DFT results

According to r²SCAN, CaTiSb2 [R3m] has a near-Fermi-level density of states (DOS, window half-width ≈ 0.2 eV) of 0.387 states/eV per atom and a ⟨vF⟩ of 3.929 10⁵ m/s.
According to PET-OMat-S (machine-learned potential), zirconium at the niobium position (site 1 of 2) in Nb3S4 [P-3m1] (substitution level 1/12) (remark: doubtful: it includes the strain energy of another functional's geometry) has a ΔE_sub of -1.38 eV.
At the PET-OMat-S (machine-learned potential) level, Ga6PAs5 [C2] shows a wavenumber of the lowest-lying optical phonon at the Brillouin zone centre (negative if imaginary) of 72.70 cm-1.
According to HSE, the Fe2CoNi3(100) surface [Cmmm] (slab thickness = 3.5 Å) (remark: doubtful: it includes the strain energy of another functional's geometry) has a specific surface energy of 2.06 J m⁻².
According to r2SCAN+rVV10, the (010) surface of strontium peroxide (SrO2) [C2/c] (slab thickness = 3.8 Å) has a specific surface energy of 1.01 J m⁻².
At the r2SCAN+rVV10 level, the Ru4Rh3Ni(11-20) surface [P-6m2] (slab thickness = 5.4 Å) shows a near-Fermi-level density of states (DOS, window half-width ≈ 0.2 eV) of 1.270 states/eV per atom, a spin polarisation near the Fermi level of -12.80 % and a maximum local spin moment of 1.006 Bohr magnetons.
At the HISS level, bismuth at the indium position in L12 Pt3In (substitution level 1/8) shows a near-Fermi-level density of states (DOS, window half-width ≈ 0.4 eV) of 0.482 states/eV per atom.
According to r²SCAN, the rock-salt strontium sulfide(001) surface [Fm-3m] (slab thickness = 17.9 Å) has a mean nearest-neighbour distance of 3.001 Å, a slab thickness between the outermost nuclei of 15.13 Å and a minimum atomic pair distance r_min of 2.965 Å.
According to PET-OMAD-S (machine-learned potential), iodine at the selenium position (site 2 of 3) in TaWSSe3 [P-3m1] (substitution level 1/18) (remark: doubtful: it includes the strain energy of another functional's geometry) has a ΔE_sub of 0.37 eV.
At the GGA-PBEsol level, VAu5 [P2/m] shows an incompressibility of 166 GPa.
According to AM05, LaNiCu2 [P-1] (remark: doubtful: it includes the strain energy of another functional's geometry) has a ΔHf of -0.15 eV/atom.
According to rev-vdW-DF2, Lu2S2Te [Immm] has a ΔHf of -1.93 eV/atom.
According to r2SCAN+D3(BJ), iodine at the tellurium position in VSiTe [P4/nmm] (substitution level 1/8) has a ΔE_sub of 0.22 eV.
According to rMS-RPBEl, the (001) surface of alpha-AgVO3 [C2/c] (10.6 Å film) has an electron affinity (EA) of 4.53 eV.
According to PET-OMat-S (machine-learned potential), the (11-20) surface of Cd2HgSSe2 [P3m1] (4.3 Å film) has a specific surface energy of 0.18 J m⁻².
At the HSE12s level, tantalum at the titanium position (site 1 of 5) in titanium aluminide (TiAl) [P3m1] (substitution level 1/20) shows a near-Fermi-level density of states (DOS, window half-width ≈ 0.4 eV) of 0.661 states/eV per atom.